DFT results

Task: estimate the DFT (PBEsol) result for SrFeNS₂ in P4/mmm.
Answer: magnetic moment 0.30 μB per atom

Task: estimate the DFT-LDA result for Na₂MnSnTe₄ in Cm (+5.4% shear, axes [010] and [100]).
Answer: magnetic moment 0.43 μB per atom

Task: estimate the rSCAN result for NiSO₄ in Cmcm.
Answer: magnetic moment 0.33 μB per atom

Task: estimate the r2SCAN meta-GGA result for Li3Mn2FeO6 in C2/m.
Answer: magnetic moment 0.00 μB per atom

Q: What does r2SCAN meta-GGA give for Mn₃Ag₂GaO₈ in P2/c?
A: The magnetic moment is 0.71 μB per atom.

Q: What does DFT (PBE) give for ZrCr₆GaSn₅ in P6̄m2?
A: The magnetic moment is 0.00 μB per atom.

Task: estimate the DFT-LDA result for Ti₂NbVSe₈ in Pmmm.
Answer: magnetic moment 0.07 μB per atom

Q: What does r2SCAN meta-GGA give for TiCl₂ in Fm3̄m?
A: The magnetic moment is 0.67 μB per atom.

Q: What does DFT (PBE) give for Pb₂MgFeO₄ in Pmmm?
A: The magnetic moment is 0.39 μB per atom.

Q: What does DFT-LDA give for MgCoGeO₄ in Imma ((010) plane strained biaxially by -0.5%)?
A: The magnetic moment is 0.00 μB per atom.

Task: estimate the r2SCAN meta-GGA result for Sr₂MnNbO₆ in I4/mmm.
Answer: magnetic moment 0.00 μB per atom

Q: What does DFT (PBEsol) give for a sheet of CuF2?
A: The magnetic moment is 0.33 μB per atom.

Q: What does r2SCAN meta-GGA give for MgMnC₂O₆ in R3̄?
A: The magnetic moment is 0.50 μB per atom.

Task: estimate the DFT (PBE) result for Ni2PBr in R3m.
Answer: magnetic moment 0.11 μB per atom

Q: What does r2SCAN meta-GGA give for Co₇Sn₄ in P6̄m2?
A: The magnetic moment is 0.80 μB per atom.

Q: What does DFT (PBE) give for MnP-type FeAs in Pnma ((010) plane strained biaxially by +2.4%)?
A: The magnetic moment is 0.00 μB per atom.